Relaxed structures from a DFT study of Zn at the (11-21)[1-100] symmetric tilt grain boundary in hcp Ru

They can include metastable forms and reference structures, such as a clean host or a free molecule. Learned potentials proposed many of the starting structures, and made any amorphous part.

A bicrystal and its third vector (Ru159Zn), relaxed in r2SCAN:
160
Lattice="9.3673 0 0.0069 -4.6836 8.9433 -0.0116 0.0189 -0.0236 25.8817" pbc="T T T"
Ru 1.091 0.302 0.693
Ru 5.775 0.303 0.693
Ru -1.251 4.772 0.692
Ru 3.426 4.773 0.698
Ru 0.165 2.708 1.372
Ru 4.847 2.709 1.371
Ru -2.177 7.18 1.37
Ru 2.508 7.181 1.371
Ru 5.693 5.175 1.948
Ru 3.353 0.701 1.952
Ru 8.037 0.7 1.951
Ru 1.012 5.174 1.95
Ru 2.495 3.131 2.601
Ru 7.179 3.133 2.599
Ru 0.154 7.603 2.6
Ru 4.838 7.604 2.6
Ru 0.992 1.089 3.256
Ru 5.674 1.09 3.256
Ru -1.351 5.559 3.255
Ru 3.333 5.559 3.254
Ru 0.197 3.544 3.891
Ru 4.882 3.547 3.888
Ru -2.143 8.017 3.888
Ru 2.538 8.018 3.888
Ru 3.318 1.517 4.538
Ru 8.001 1.518 4.534
Ru 0.975 5.99 4.537
Ru 5.66 5.992 4.537
Ru 2.536 3.961 5.188
Ru 7.222 3.957 5.19
Ru 0.195 8.43 5.189
Ru 4.877 8.431 5.191
Ru 0.977 1.929 5.834
Ru 5.659 1.929 5.834
Ru -1.364 6.4 5.836
Ru 3.318 6.402 5.836
Ru 0.193 4.369 6.475
Ru 4.874 4.365 6.475
Ru -2.151 8.842 6.465
Ru 2.535 8.844 6.468
Ru 3.321 2.337 7.108
Ru 8.005 2.338 7.133
Ru 0.978 6.802 7.113
Ru 5.664 6.803 7.108
Ru 0.196 0.299 7.75
Ru 4.874 0.29 7.753
Ru -2.152 4.777 7.753
Ru 2.536 4.774 7.758
Ru 0.976 2.744 8.4
Ru 5.66 2.74 8.393
Ru -1.368 7.211 8.406
Ru 3.318 7.207 8.405
Ru 4.882 5.188 9.045
Ru 2.541 0.71 9.062
Ru 7.22 0.706 9.053
Ru 0.194 5.177 9.055
Ru -1.365 3.15 9.678
Ru 3.333 3.159 9.724
Ru -3.709 7.64 9.694
Ru 0.978 7.627 9.693
Ru 0.179 1.141 10.327
Ru 4.86 1.129 10.323
Ru 2.514 5.617 10.342
Ru -2.172 5.629 10.351
Ru 5.672 3.542 10.953
Ru 1.022 3.56 10.97
Ru -1.327 8.021 11.013
Ru 3.367 8.037 10.998
Ru 2.512 1.528 11.641
Ru 0.188 6.027 11.603
Ru 4.866 5.986 11.616
Ru 7.203 1.523 11.678
Ru 3.362 3.998 12.221
Ru -3.668 8.478 12.21
Ru 1.022 8.473 12.211
Zn -1.253 4.003 12.251
Ru 0.085 1.901 12.892
Ru 4.765 1.908 12.891
Ru -2.31 6.424 12.935
Ru 2.394 6.39 12.934
Ru 5.956 4.12 13.591
Ru 1.332 4.117 13.674
Ru -1.029 8.61 13.661
Ru 3.634 8.592 13.652
Ru 2.209 1.706 14.315
Ru 6.905 1.725 14.306
Ru -0.121 6.174 14.267
Ru 4.569 6.188 14.287
Ru -0.969 3.72 14.901
Ru 3.712 3.723 14.873
Ru -3.32 8.181 14.89
Ru 1.356 8.191 14.89
Ru -0.123 1.288 15.539
Ru 4.56 1.293 15.548
Ru -2.469 5.755 15.536
Ru 2.21 5.765 15.553
Ru 1.391 3.327 16.201
Ru 6.076 3.329 16.188
Ru -0.951 7.799 16.184
Ru 3.733 7.801 16.194
Ru 2.181 0.873 16.83
Ru 6.863 0.875 16.828
Ru 4.525 5.343 16.819
Ru -0.157 5.355 16.828
Ru -0.939 2.91 17.462
Ru 3.747 2.906 17.48
Ru -3.282 7.37 17.473
Ru 1.402 7.372 17.478
Ru -0.159 0.462 18.128
Ru 4.524 0.461 18.127
Ru -2.503 4.934 18.127
Ru 2.185 4.932 18.132
Ru 1.403 2.491 18.776
Ru 6.086 2.491 18.77
Ru -0.942 6.962 18.775
Ru 3.744 6.963 18.775
Ru 2.186 0.051 19.416
Ru 6.87 0.054 19.414
Ru -0.157 4.522 19.413
Ru 4.529 4.525 19.416
Ru -3.285 6.558 20.05
Ru -0.943 2.086 20.054
Ru 3.74 2.087 20.05
Ru 1.398 6.561 20.051
Ru 2.183 4.122 20.693
Ru 6.869 4.12 20.69
Ru -0.158 8.592 20.693
Ru 4.527 8.591 20.691
Ru 1.401 1.679 21.338
Ru 6.085 1.68 21.337
Ru -0.94 6.15 21.339
Ru 3.743 6.151 21.34
Ru -0.159 3.711 21.992
Ru 4.523 3.708 21.992
Ru -2.501 8.181 21.992
Ru 2.182 8.182 21.991
Ru 3.745 1.265 22.641
Ru 8.43 1.264 22.638
Ru 1.405 5.735 22.64
Ru 6.087 5.736 22.639
Ru 2.198 3.28 23.274
Ru 6.881 3.28 23.272
Ru -0.144 7.75 23.274
Ru 4.539 7.751 23.275
Ru 1.361 0.85 23.928
Ru 6.044 0.85 23.927
Ru -0.982 5.322 23.927
Ru 3.703 5.324 23.927
Ru -0.124 2.893 24.578
Ru 4.56 2.893 24.578
Ru -2.464 7.365 24.578
Ru 2.219 7.364 24.578
Ru 3.712 0.429 25.16
Ru 8.393 0.43 25.162
Ru 1.371 4.902 25.158
Ru 6.057 4.902 25.156
Ru 2.275 2.516 25.83
Ru 6.955 2.517 25.829
Ru -0.068 6.988 25.83
Ru 4.617 6.986 25.831
